DFT results

GaMe3 adsorbed on bare θ-TaN(0001), ending in Ta, non-dissociative adsorption, θ = 1.12 nm⁻² / r2SCAN+rVV10 (remark: the surface is metastable, as it has a lower form; at best metastable, as a reacted form is lower in r2SCAN+rVV10) / deformation energy of the surface 0.23 eV / deformation energy of the adsorbate 1.87 eV / interaction energy of the deformed adsorbate and surface -4.63 eV / nonlocal dispersion term of the adsorption energy -0.57 eV
C2H6 adsorbed on a free monolayer of MoS2, coverage 0.72 per nm², intact / r2SCAN+rVV10 / deformation energy of the surface 0.00 eV / deformation energy of the adsorbate 0.00 eV / interaction energy of the deformed adsorbate and surface -0.19 eV / nonlocal dispersion term of the adsorption energy -0.15 eV
C₂H₆ on the (0001) face of low-quartz SiO₂ bearing 9.7 geminal silanol groups per nm², non-dissociative adsorption, θ = 0.70 nm⁻² / r2SCAN+rVV10 / deformation energy of the surface 0.00 eV / deformation energy of the adsorbate 0.00 eV / interaction energy of the deformed adsorbate and surface -0.23 eV / nonlocal dispersion term of the adsorption energy -0.15 eV
Ta(NMe2)5 adsorbed on a free monolayer of WSe2, non-dissociative adsorption, θ = 0.66 nm⁻² / r2SCAN+rVV10 / deformation energy of the surface 0.00 eV / deformation energy of the adsorbate 0.06 eV / interaction energy of the deformed adsorbate and surface -0.84 eV / nonlocal dispersion term of the adsorption energy -0.68 eV
HBr at the mono-H-terminated Si(111) surface, one H per topmost Si, non-dissociative adsorption, θ = 0.87 nm⁻² / r2SCAN+rVV10 / deformation energy of the surface 0.00 eV / deformation energy of the adsorbate 0.00 eV / interaction energy of the deformed adsorbate and surface -0.13 eV / nonlocal dispersion term of the adsorption energy -0.08 eV / zero-point energy change on adsorption 0.02 eV / highest harmonic wavenumber of the adsorbate 2516 cm-1
SiCl₄ on clean Ag(111), non-dissociative adsorption, θ = 0.87 nm⁻² / r2SCAN+rVV10 (remark: at best metastable, as a reacted form is lower in r2SCAN+rVV10) / deformation energy of the surface 0.00 eV / deformation energy of the adsorbate 0.00 eV / interaction energy of the deformed adsorbate and surface -0.51 eV / nonlocal dispersion term of the adsorption energy -0.38 eV / zero-point energy change on adsorption 0.01 eV / highest harmonic wavenumber of the adsorbate 615 cm-1
AlMe3 adsorbed on Ge(100)-(2×1), with one Cl on each dimer atom, coverage 0.78 per nm², intact / r2SCAN+rVV10 (remark: at best metastable, as a reacted form is lower in r2SCAN+rVV10) / deformation energy of the surface 0.02 eV / deformation energy of the adsorbate 0.03 eV / interaction energy of the deformed adsorbate and surface -0.45 eV / nonlocal dispersion term of the adsorption energy -0.25 eV
HfCp2Me2 adsorbed on bare W(110), coverage 0.88 per nm², intact / r2SCAN+rVV10 (remark: partly dissociated, with a bond stretched by over 18%; at best metastable, as a reacted form is lower in r2SCAN+rVV10) / deformation energy of the surface 0.41 eV / deformation energy of the adsorbate 9.54 eV / interaction energy of the deformed adsorbate and surface -12.68 eV / nonlocal dispersion term of the adsorption energy -1.38 eV